First-principles data

PBEsol gives a N_O center in rhombohedral IGZO (ZnInGaO4) [R3m] (ordered structural model, O site with 3 Ga and 1 Zn nearest neighbors, q = -1) (remark: its small supercell probably lowers the symmetry) a N–Ga distance to the 3 nearest Ga neighbors of 1.88 Å, a stretching force constant between nitrogen and each of its 3 nearest gallium atoms of 12.0 eV/Å², a nearest-neighbor N–Zn distance of 2.24 Å and a k_stretch(N–Zn) for the nearest Zn of 0.4 eV/Å².

r2SCAN predicts that a N_P center in zinc-blende gallium monophosphide (charge-neutral) has a N–Ga distance to the 4 nearest Ga neighbors of 2.06 Å and a stretching force constant between nitrogen and each of its 4 nearest gallium atoms of 4.3 eV/Å².

PBEsol predicts that N on O's site in β-Ga2O3 [C2/m] (threefold (two tetrahedral Ga neighbors) O site, neutral, 1 unpaired electron) has a N–Ga distance to the 2 nearest Ga neighbors of 1.87 Å, a stretching force constant between nitrogen and each of its 2 nearest gallium atoms of 13.2 eV/Å², a N–Ga distance (3rd nearest Ga atom) of 1.94 Å and a N–Ga stretching force constant for the 3rd nearest Ga atom of 9.0 eV/Å².